Computed values

[HSE06 on r2SCAN geometries] GaAs [F-43m], Mn on Ga's site at the Ga core of the Frank partial of vacancy type, Burgers vector 1/3⟨111⟩, line along ⟨110⟩, fault plane (111), lowest core structure found, one defect per 16.0 Å of line (remark: not checked against measurements; includes the potential of a charged line, which depends on the cell): +1/0 charge-state transition energy at the dislocation core, referenced to the bulk valence band edge = 0.28 eV, 0/-1 charge-state transition energy at the dislocation core, referenced to the bulk valence band edge = 0.30 eV
[r2SCAN] aluminum nitride (AlN) [P63mc, #186], sodium on the aluminum sublattice at a threading mixed dislocation with b = 1/3⟨11-23⟩, b = 1/3⟨11-23⟩, line direction [0001], slip plane (1-100), lowest-energy core found, one defect every 10.0 Å along the line (remark: not checked against measurements): 0/-2 charge-state transition energy at the dislocation core, referenced to the bulk valence band edge = 1.94 eV, ε(+1/0) − E_VBM in the bulk = 0.54 eV, ε(0/-1) − E_VBM in the bulk = 0.85 eV, ε(-1/-2) − E_VBM in the bulk = 1.41 eV
[r2SCAN] silicon carbide (SiC) [P63mc, #186], substitutional Ga on the Si site at the Si-core vacancy-type Frank partial, 4H polytype, b = 1/4[0001], line direction ⟨11-20⟩, fault plane (0001), lowest-energy core found, one defect every 12.3 Å along the line (remark: not checked against measurements): +1/0 charge-state transition energy at the dislocation core, referenced to the bulk valence band edge = 0.94 eV, 0/-1 charge-state transition energy at the dislocation core, referenced to the bulk valence band edge = 1.58 eV, ε(0/-1) − E_VBM in the bulk = 0.13 eV
[r2SCAN] silicon (Si) [Fd-3m, #227], Cl_i at the core of the vacancy-type Frank partial dislocation, Burgers vector 1/3⟨111⟩, line along ⟨110⟩, fault plane (111), core structure: 5/7 ring, with every atom fourfold, one defect per 15.4 Å of line (remark: not checked against measurements): +1/0 charge-state transition energy at the dislocation core, referenced to the bulk valence band edge = 0.46 eV, ε(+1/0) − E_VBM in the bulk = 0.74 eV